DFT results

InGaZnO4 quenched into the amorphous state at 3 K ps⁻¹, O atom (bonded to 2 In and 2 Ga; 3.13 Å from the defect) at interstitial H (charge -1; as H on metal; nearest metals Ga at 1.8 Å, In at 1.9 Å, Ga at 2.6 Å, In at 2.8 Å and Zn at 3.5 Å) by DFT (r2SCAN) (remark: such values missed their lab check; a learned potential made the glass; usually not the lowest form at this charge; includes a lasting rearrangement of the glass) => quadrupole coupling C_Q of ¹⁷O -2.06 MHz, field-gradient asymmetry η 0.26
amorphous In2O3, In atom (bonded to 5 O; 3.89 Å from the defect) at an O vacancy (charge +2; the missing O was bonded to 4 In; nearest metals In at 2.3 Å, In at 2.5 Å, In at 2.5 Å, In at 2.7 Å and In at 3.7 Å) by DFT (r2SCAN) (remark: not checked against measurements; a learned potential made the glass; without the cell's charged background, about 0.2 eV higher per unit of positive charge; with the core hole its sign may differ) => initial-state In 1s binding-energy shift (relative to its element's mean in the defect-free film) 0.14 eV, initial-state In 1s binding-energy shift (relative to the same atom without the defect) 0.04 eV
solid Ba(C5Me5)2(C4H13N3) (C4H13N3 has SMILES NCCNCCN), ordered model of a disordered molecular solid, C2/c symmetry, primitive-cell Z = 4 by r²SCAN+rVV10//rev-vdW-DF2 (remark: the same calculation in rev-vdW-DF2 missed its lab check on differences between like compounds; melting and decomposition are ignored; a very soft mode may overstate the entropy and pressure) => log10 of the vapor pressure in Pa (25 °C) -13.5, log10 of the vapor pressure in Pa (225 °C) -0.9, log10 of the vapor pressure in Pa (275 °C) 0.8, log10 of the vapor pressure in Pa (325 °C) 2.2, sublimation temperature at a vapor pressure of 1 Torr 595 K
alpha-TeO2, Re_Te by DD-RSH-CAM (remark: this charge state isn't settled) => distance from the Re atom to its nearest neighbour, O (charge 0) 1.84 Å, displacement of the Re atom from the lattice site (charge 0) 0.22 Å, distance from the Re atom to its nearest neighbour, O (charge -3) 1.69 Å, displacement of the Re atom from the lattice site (charge -3) 0.58 Å
gaseous Cr(CO)5(PF3), name: pentacarbonyl(trifluorophosphine)chromium by PBE0-D3(BJ)//ωB97X-D3(BJ) (remark: not checked against measurements; the double hybrid and the other functionals disagree) => vertical ionization energy 8.71 eV, adiabatic ionization energy 8.29 eV
a-GaZnO (Ga:Zn = 1:1), O atom (bonded to 2 Ga and 2 Zn; to 2 Ga and 1 Zn without the defect; 3.00 Å from the defect) at an O vacancy (charge +2; the missing O was bonded to 2 Ga and 1 Zn; nearest metals Ga at 2.0 Å, Ga at 2.1 Å, Zn at 2.1 Å, Ga at 2.2 Å and Ga at 3.2 Å) by DFT (r2SCAN) (remark: not checked against measurements; a learned potential made the glass; includes a lasting rearrangement of the glass; without the cell's charged background, about 0.2 eV higher per unit of positive charge; with the core hole its sign may differ) => initial-state O 1s binding-energy shift (relative to its element's mean in the defect-free film) 0.33 eV, initial-state O 1s binding-energy shift (relative to the same atom without the defect) 0.24 eV
a-GaZnO (Ga:Zn = 1:5), O atom (bonded to 2 Ga and 1 Zn; 3.31 Å from the defect) at an O vacancy (charge 0; the missing O was bonded to 1 Ga and 3 Zn; nearest metals Ga at 1.6 Å, Zn at 1.7 Å, Zn at 2.6 Å, Zn at 2.8 Å and Ga at 3.2 Å) by DFT (r2SCAN) (remark: such values missed their lab check; a learned potential made the glass; the sign means little, as η is near 1) => quadrupole coupling C_Q of ¹⁷O -4.97 MHz, field-gradient asymmetry η 0.92
S-substitutional Sc in freestanding ML 2H-MoS2 by rev-vdW-DF2 (remark: such values missed their lab check) => transition level above valence band (+1/0) 0.21 eV, transition level below conduction band (+1/0) 1.51 eV, transition level relative to the vacuum level (+1/0) -5.95 eV, transition level above valence band (0/-1) 1.35 eV, transition level below conduction band (0/-1) 0.38 eV, transition level relative to the vacuum level (0/-1) -4.81 eV
Ti-site Sb in amorphous TiSi, mean value over the sites sampled by RPBE on r²SCAN geometries (remark: not checked against measurements; a learned potential made the glass; some hops differ from the host atom's; sites were chosen for an easy hop of the host's atom) => binding energy to a neighbouring Ti vacancy (positive if they attract) -0.06 eV
gas-phase abstraction from SnCl2 by GeH3 to form SnCl and GeH3Cl by ωB97M-V//ωB97X-D3(BJ) => reaction enthalpy at 298 K -12.0 kJ/mol, Gibbs energy of reaction at 100 °C and 1 bar -5.6 kJ/mol, Gibbs energy of reaction at 200 °C and 1 bar -3.9 kJ/mol, Gibbs energy of reaction at 300 °C and 1 bar -2.2 kJ/mol, Gibbs energy of reaction at 400 °C and 1 bar -0.5 kJ/mol
C in place of Si close to the boundary between the SiO2 film and the 4H-SiC(11-20) substrate, 4-fold C-coordinated site in 4H-SiC, 2.3 Å away from interface 1 by HISS (remark: one site in one model; the same calculation in HSE06 missed its lab check) => transition level above valence band of 4H-SiC (+1/0) 0.00 eV
the reaction CCHCHCHCHC* → 2 CHCHC* on Si-terminated Mo5Si3(110) by r²SCAN+rVV10//rev-vdW-DF2 (remark: the same calculation in rev-vdW-DF2 missed its lab check) => activation barrier from the adsorbed reactant 1.74 eV
α-cristobalite SiO2 (101) with silanol number αOH = 4.9 nm⁻² (single silanols), Cl atom (in ClGa; bonded to Ga; accepting an H bond from O) of the adsorbed product of the step O-GaCl2* + H → O-GaCl* + HCl (earlier: GaCl3 monomer binds at O-H and loses Cl as HCl), areal coverage of 0.61 per square nanometer by r²SCAN ΔSCF on r²SCAN+rVV10 geometries (remark: its lab check passed, but had no case like this; the product may have lower forms) => core-level Cl 2p3/2 binding energy (from the vacuum level of the adsorbate-free surface, calibrated to one measured line) 204.75 eV
the reaction SiHCl3* → SiHCl2* + Cl* on Co/Si-terminated CoSi(100) precovered with 1.3 iPr-amd per nm², 1.56 nm² cell, iPr-amd: N,N'-diisopropylacetamidinate by RPBE//rev-vdW-DF2 (remark: any barrier to entering the layer is left out; the saddle is mainly another motion than the bond's breaking) => energy of the transition state relative to the gas-phase reactant 1.30 eV
cubic GaAs, Se_As–Zn_Ga pair, charge 0, atom: Se with 3 Ga at 2.52 to 2.53 Å and 1 Zn at 2.58 Å, part of the defect by r²SCAN ΔSCF (remark: such values missed their lab check, which had only other elements; one k-point can split like atoms by about 0.3 eV) => core-level Se 3d binding-energy shift (relative to Se on As's site at charge +1) -0.41 eV, initial-state part of the Se 3d shift (relative to Se on As's site at charge +1) -0.45 eV, final-state (screening) part of the Se 3d shift (relative to Se on As's site at charge +1) 0.04 eV
P21/c Hf0.5Zr0.5O2 with 12.5% of the cations replaced by La and 6.25% by Mo, σ = 0, single SQS configuration, Hf13Zr13La4Mo2O64 by r²SCAN+rVV10 (remark: the monoclinic phase is strongly distorted) => mean Bader charge of La 2.16 e, mean Bader charge of Hf 2.72 e, mean Bader charge of Zr 2.68 e, mean Bader charge of Mo 2.88 e, mean Bader charge of O -1.32 e
fluorinated α-Al2O3 (0001) surface with an F coverage of 10.2 nm⁻², reaction Al(CF3COO)3* → Al vacancy + Al(CF3COO)3(g) at a top Al atom (originally bonded to 3 F and 3 O), surface: rebuilt, cell area: 1.37 nm² by r²SCAN+rVV10 (remark: not checked against measurements; a state may be metastable; the surface has many rebuilt forms, and lower ones may exist) => desorption energy of the etch product 5.86 eV
a-InGaO (In:Ga = 2:1), In atom (with a share of the trapped electrons; neighbours O at 2.12, 2.21 and 2.28 Å; nearest metal In at 3.28 Å; 3.05 Å from the defect) at an O vacancy holding one H (charge -1; as H on metal; the missing O was bonded to 2 In and 1 Ga; nearest metals Ga at 1.9 Å, In at 2.2 Å, In at 2.3 Å, In at 3.0 Å and In at 3.6 Å) by LAK ΔSCF on r²SCAN geometries (remark: not checked against measurements; a learned potential made the glass; it may ionize in a larger cell; metals trap two of the electrons, and in HSE06 such forms are almost never as stable as charge +1; includes a lasting rearrangement of the glass; without the cell's charged background, about 0.2 eV higher per unit of positive charge) => core-level In 3d binding-energy shift (relative to its element's mean in the defect-free film) -0.60 eV
wurtzite GaN (P63mc), In on Ga's site next to Si on Ga's site, charge +1, C1 symmetry by DFT (r2SCAN) => mean distance from Si to 4 N neighbours (for the defect's Si) 1.775 Å, net spin moment 0 μB
Ir (Fm-3m), cleavage through a sheet of Cd on Ir sites in the (111) plane, 3.91 Cd per nm² or 1 per 4 primitive cells of the plane, neutral cell, cut between atomic planes 2.22 Å apart by DFT (r2SCAN) (remark: not checked against measurements) => relaxed work of separation (both faces together) 4.11 J/m²
ZrCl4 adsorbed on Co(0001) precovered with 1 ML H in fcc hollows, intact molecule, surface coverage 1.19 nm^-2 by r²SCAN+rVV10 => deformation energy of the surface 0.00 eV, deformation energy of the adsorbate 0.01 eV, interaction energy of the deformed adsorbate and surface -0.49 eV, nonlocal dispersion term of the adsorption energy -0.39 eV, zero-point energy change on adsorption 0.01 eV, highest harmonic wavenumber of the adsorbate 425 cm-1
zinc blende GaP (F-43m), Cu_Ga, charge -1, spin 1/2, about C1 symmetry, nucleus: P with 4 Ga at 2.36 to 2.38 Å, 5.89 Å from the atom with the most spin, mean of 2 alike by PBEsol on HSE06 geometries => net spin on the atom (in its Voronoi cell) 0.027 electrons
freestanding anatase (I41/amd) TiO2 (101) slab with 6 cation layers, 2×1, bare, 1 Mg for Ti and 1 O vacancy per cell (39 Å²), dopants in the cation layer just beneath the outermost one by r²SCAN+rVV10 (remark: not checked against measurements) => mean effective coordination number of Mg 4.9, mean bond length of Mg 1.998 Å, mean Bader charge of Mg 1.69 e, shortest distance from Mg to O vacancy 2.04 Å, mean change in the bond vectors far from the dopants 0.03 Å
amorphous indium gallium zinc oxide with an atomic ratio of In:Ga:Zn = 2:1:1, O atom (bonded to 1 In, 1 Ga and 1 Zn; 3.65 Å from the defect) at interstitial H (charge +1; as a hydroxyl; nearest metals Ga at 2.4 Å, Ga at 2.6 Å, Ga at 2.8 Å, In at 3.1 Å and Zn at 3.1 Å) by DFT (r2SCAN) (remark: such values missed their lab check; a learned potential made the glass) => quadrupole coupling C_Q of ¹⁷O 5.38 MHz, field-gradient asymmetry η 0.55
the third intermediate in the aqueous cleavage of the Ge-O bond of Ge(OH)3-OSiH3 (a cluster model of SiGe's oxide) by water, 6 further explicit waters, in pure water, associative path; at this point: adduct by ωB97M-V/SMD//B3LYP-D4 => Ge-O Wiberg bond order (bond to the leaving group) 0.35, intrinsic atomic orbital charge on the central Ge 1.74 e, intrinsic atomic orbital charge on the leaving O -0.85 e
h-BN, Be_B–V_B pair, at the measured lattice, charge -1, spin 1/2, about C1 symmetry, nucleus: N with 1 B at 1.44 Å, 1 N at 1.59 Å and 1 Be at 1.75 Å, 2.66 Å from the atom with the most spin by hybrid DFT (HSE06) => principal ¹⁴N hyperfine value (smallest in size) 13.3 MHz, principal ¹⁴N hyperfine value (middle in size) 13.4 MHz, principal ¹⁴N hyperfine value (largest in size) 19.4 MHz, core-polarization part of the isotropic ¹⁴N hyperfine coupling -1.64 MHz
bare TiN(100), C atom (bonded to 3 H, and to Ti of the surface) of intact adsorbed CH3, coverage 0.86 per nm² by r²SCAN ΔSCF on r²SCAN+rVV10 geometries (remark: not checked against measurements) => initial-state part of the C 1s shift (relative to C bonded to 4 H in gaseous CH4, after adding the adsorbate-free surface's work function) -1.59 eV
Lu2Ni2Al (Immm), J ⟂ [1-10] within the (111) surface plane, single crystal, Fuchs-Sondheimer-type diffuse surfaces with p = 0 by r²SCAN + a Boltzmann size-effect model (remark: not checked against measurements; its bulk resistivity comes from a calculation that missed its lab check) => square-wire resistivity at 295 K (5 nm wide) 47.3 μΩ cm, square-wire resistivity at 295 K (10 nm wide) 34.6 μΩ cm, square-wire resistivity at 295 K (20 nm wide) 28.3 μΩ cm
gaseous LaCl2(NiPr2), name: dichloro(diisopropylamido)lanthanum by ωB97M-V without VV10//ωB97X-D3(BJ) (remark: not checked against measurements) => mean static electronic polarizability 23.2 Å³
pristine (-111) facet of m-HfO2, I atom (bonded to Hf, and to Hf of the surface; I-Hf 2.95 Å, I-surface Hf 3.03 Å) of intact adsorbed HfI4, areal coverage of 0.76 per square nanometer by r²SCAN ΔSCF on r²SCAN+rVV10 geometries (remark: not checked against measurements) => core-level I 3d5/2 binding-energy shift (relative to I bonded to Hf in gaseous HfI4) -1.77 eV, initial-state part of the I 3d5/2 shift (relative to I bonded to Hf in gaseous HfI4) -0.67 eV, final-state (screening) part of the I 3d5/2 shift (relative to I bonded to Hf in gaseous HfI4) -1.10 eV
W2C (P-31m), Au diffusion by exchange with a vacancy, substitutional on the W site, paired with a W vacancy, chemical potentials limited by the elemental phases or spontaneous vacancy formation, competing compounds neglected by PBEsol on r²SCAN geometries (remark: the same calculation in r2SCAN missed its lab check; diffusion in real samples may be far faster) => activation energy of diffusion with equilibrium vacancies (W-rich) 4.55 eV, activation energy of diffusion with equilibrium vacancies (C-rich) 4.44 eV
bimolecular gas-phase insertion step SiF2 + NiCl2 → Ni(SiClF2)Cl by transition-state theory with Eckart tunneling on PW6B95-D3(BJ)//ωB97X-D3(BJ) (remark: the same calculation in ωB97M-V missed its lab check on rates; in ωB97M-V at 300 °C it's limited by collisions, so only an upper bound; needs a change of spin, so may be far slower; overstated, as the saddle lies below the reactants; may be far slower at low pressure) => log10 of the rate constant in cm³ molecule⁻¹ s⁻¹ (100 °C, triplet path, high-pressure limit) -9.5, log10 of the rate constant in cm³ molecule⁻¹ s⁻¹ (200 °C, triplet path, high-pressure limit) -9.4, log10 of the rate constant in cm³ molecule⁻¹ s⁻¹ (300 °C, triplet path, high-pressure limit) -9.4, log10 of the rate constant in cm³ molecule⁻¹ s⁻¹ (400 °C, triplet path, high-pressure limit) -9.3